[GGA-PBE] zinc tin nitride (ZnSnN2) (P-6m2, #187), (11-20) surface plane, slab thickness = 5.5 Å: D(E) averaged from about 0.2 eV below to about 0.2 eV above EF = 0.323 states/eV per atom